Calculated properties

With MACE-MPA-0 (machine-learned potential), we obtain for CsO (F-43m) (pressurized to 1 GPa) a ΔH relative to Immm of 535.5 meV/atom.